{"compound": "MgFeInS4", "space_group": "Imma", "method": "r²SCAN", "maximum on-site magnetic moment [μ_B]": 3.80, "volume magnetization μ0M [T]": 0.00, "magnetic energy difference ΔE = E_other − EFM (lowest-energy other order) [meV per magnetic atom]": -86}